DFT results

We ran LDA on perovskite-phase SrTiO3 with Zr occupying 1 of the Ti sites in 4 formula units (biaxially strained (110) film, ε = +2%, space group P1, pseudo-cubic frame with a ≤ b) (remark: not checked against measurements; for one orientation of the dopants) and found that its lattice constant a is 3.913 Å, its lattice constant b is 3.919 Å, its lattice constant c is 3.986 Å, its volume per formula unit is 61.08 Å³, its mean bond angle at the anions that join octahedra is 165.5 degrees and its largest deviation of a cell angle from 90° is 2.1 degrees.